At the HSE06 level, Na3PmAc2Te6 in C2/m (remark: 4f levels left out) shows a calculated band gap E_g of 2.08 eV.
At the r2SCAN level, Ce2Ir5B2 in R-3m shows a Re(ε) at 633 nm of 3.7 and an absorptive part ε_2 of the complex permittivity for 633 nm light of 31.